At the DFT-LDA level, tetragonal Au3SnBi2 (#139) shows a density of states within about 0.2 eV of the Fermi energy of 0.454 states/eV per atom.